| compound | functional | grain boundary expansion [angstrom] | RA [fΩ m²] |
|---|---|---|---|
| Σ3(112) CSL boundary in Ir hosting phosphorus in interstitial void no. 2 | r²SCAN | 0.786 | 0.681 |
| Ru (10-15) GB with O_i (site 1) + C_Ru (loose site) + S_Ru (tight site) | r²SCAN | 1.07 | 0.948 |
| Σ3(111) CSL boundary in W hosting sulfur in interstitial void no. 1 | r²SCAN | 0.912 | 1.721 |
| oxygen-decorated Σ17(410) boundary in copper (second structure, solute inserted in cavity 1) | r²SCAN | 0.516 | 0.638 |
| a (10-11) grain boundary in Ru with O for its roomy atom | r²SCAN | 1.01 | 1.063 |
| a (10-12) grain boundary in Ru with S in hole 1 and O in hole 3 | r²SCAN | 1.21 | 0.955 |
| a Σ3(112) grain boundary in Co with N in hole 1 | r²SCAN | 0.398 | 1.013 |
| (20-23) ruthenium grain boundary containing an interstitial carbon impurity in cavity 1 | r²SCAN | 0.363 | 0.676 |
| Cu Σ13(510) GB with substitutional S at the small-volume site | r²SCAN | 0.708 | 0.441 |
| Σ5(210) copper grain boundary with carbon occupying interstitial position 1 | r²SCAN | 0.507 | 0.635 |
| a Σ5(210) grain boundary in Cu with C in hole 2 and P for its roomy atom | r²SCAN | 1.75 | 0.747 |